First-principles data

compound & symmetry & case & method & remark & result \\
\hline
In$_2$SeS & R3m, #160 & ultrathin sheet, 3 layers & PBE+D3(BJ) & - & mean distance to the nearest neighbour 2.598 Å; height between the outermost atoms 21.62 Å; mean spacing of the layers 8.171 Å \\
RuVO$_4$ & Cmmm, #65 & (100) slab, 13.0 Å film & DFT-PBEsol & - & mean distance to the nearest neighbour 1.884 Å; distance between the film's outermost nuclei 12.28 Å; shortest distance between two atoms 1.776 Å \\
hafnon (HfSiO$_4$) & - & (110) slab, 4.6 Å film & DFT-PBEsol & - & mean distance to the nearest neighbour 1.727 Å; distance between the film's outermost nuclei 4.229 Å; shortest distance between two atoms 1.641 Å \\
Al$_2$GaInO$_6$ & #164 & (10$\bar{1}$0) surface plane, t$_{film}$ = 5.5 Å & DFT-PBEsol & - & mean distance to the nearest neighbour 1.865 Å; distance between the film's outermost nuclei 4.760 Å; shortest distance between two atoms 1.723 Å \\
Ba2Ge & Pnma & (010) surface, 5.5 Å film & DFT-PBE & - & mean distance to the nearest neighbour 3.290 Å; distance between the film's outermost nuclei 3.145 Å; shortest distance between two atoms 3.290 Å \\
C40 CrSi2 & P6222 & (0001) surface, 8.4 Å film & DFT (r2SCAN) & doubtful & mean distance to the nearest neighbour 2.384 Å; distance between the film's outermost nuclei 6.406 Å; shortest distance between two atoms 2.330 Å \\
alpha-MoCl$_3$ & C2/m, #12 & ultrathin sheet, 2 layers & rev-vdW-DF2 & - & mean distance to the nearest neighbour 2.402 Å; height between the outermost atoms 9.529 Å; mean spacing of the layers 6.093 Å \\
zinc-blende ZnS & F-43m & (110) surface, 7.7 Å film & DFT-PBE & - & mean distance to the nearest neighbour 2.296 Å; distance between the film's outermost nuclei 6.069 Å; shortest distance between two atoms 2.279 Å \\
TaAg$_3$ & Pm-3m, #221 & (111) slab, 9.6 Å film & DFT-PBE & - & mean distance to the nearest neighbour 2.767 Å; distance between the film's outermost nuclei 7.870 Å; shortest distance between two atoms 2.754 Å \\
Ga2AlAs3 & Imm2 & (100) surface, 10.1 Å film & DFT-PBEsol & - & mean distance to the nearest neighbour 2.448 Å; distance between the film's outermost nuclei 8.522 Å; shortest distance between two atoms 2.425 Å \\
RuNi & - & (101) film, about 8 Å thick ({111} on the underlying cubic axes), with Cu for the outermost Ni & DFT-PBE & - & mean distance to the nearest neighbour 2.477 Å; height between the outermost atoms 6.618 Å; distance from a replaced site to the nearest atom of the rest of the film 2.584 Å \\
AuScO$_2$ & P6$_3$/mmc, #194 & (10-10) slab, 5.6 Å film & DFT-PBEsol & - & mean distance to the nearest neighbour 2.009 Å; distance between the film's outermost nuclei 4.564 Å; shortest distance between two atoms 1.989 Å \\
Co$_2$Pd & - & (001)-oriented slab, about 12 Å thick ({110} on the underlying cubic axes), with Ni for the outermost Co & DFT-PBEsol & - & mean distance to the nearest neighbour 2.484 Å; height between the outermost atoms 10.29 Å; distance from a replaced site to the nearest atom of the rest of the film 2.481 Å \\
Ti$_2$Ni$_2$In & P4$_2$/mnm, #136 & (100) slab, 6.8 Å film & DFT-PBEsol & - & mean distance to the nearest neighbour 2.457 Å; distance between the film's outermost nuclei 5.474 Å; shortest distance between two atoms 2.361 Å \\
GaAlO$_3$ & R-3, #148 & (0001) slab, 4.5 Å film & DFT-PBE & - & mean distance to the nearest neighbour 1.822 Å; distance between the film's outermost nuclei 2.805 Å; shortest distance between two atoms 1.800 Å \\
NaCl-type HfC & - & (001) slab, 7.0 Å film & DFT-PBE & - & mean distance to the nearest neighbour 2.278 Å; distance between the film's outermost nuclei 4.634 Å; shortest distance between two atoms 2.238 Å \\
t-HfO$_2$ & - & (100) slab, 5.4 Å film & DFT-PBEsol & - & mean distance to the nearest neighbour 2.064 Å; distance between the film's outermost nuclei 3.693 Å; shortest distance between two atoms 2.026 Å \\
MgAl & R-3m, #166 & (10-10) slab, 10.5 Å film & DFT-PBEsol & - & mean distance to the nearest neighbour 2.838 Å; distance between the film's outermost nuclei 9.347 Å; shortest distance between two atoms 2.742 Å \\
TiAl & P-3m1 & (10-10) surface, 7.7 Å film & DFT-PBE & - & mean distance to the nearest neighbour 2.750 Å; distance between the film's outermost nuclei 5.679 Å; shortest distance between two atoms 2.733 Å \\
AuGe$_2$ & - & (311)-oriented slab, about 8 Å thick, with Sn for the outermost Ge & DFT-PBEsol & - & mean distance to the nearest neighbour 2.613 Å; height between the outermost atoms 6.516 Å; distance from a replaced site to the nearest atom of the rest of the film 2.841 Å \\
galena (PbS) & Fm-3m, #225 & (110) slab, 18.8 Å film & DFT-PBEsol & - & mean distance to the nearest neighbour 2.842 Å; distance between the film's outermost nuclei 16.53 Å; shortest distance between two atoms 2.770 Å \\
MoReS$_4$ & Pm, #6 & ultrathin sheet, 4 layers & PBE+D3(BJ) & - & mean distance to the nearest neighbour 2.385 Å; height between the outermost atoms 21.35 Å; mean spacing of the layers 6.019 Å \\
PdNiGe & Pmn2$_1$, #31 & (100) slab, 5.8 Å film & DFT-PBEsol & - & mean distance to the nearest neighbour 2.399 Å; distance between the film's outermost nuclei 4.176 Å; shortest distance between two atoms 2.296 Å \\
wurtzite AlP & - & (10-10) slab, 13.5 Å film & DFT-PBE & - & mean distance to the nearest neighbour 2.348 Å; distance between the film's outermost nuclei 11.64 Å; shortest distance between two atoms 2.265 Å \\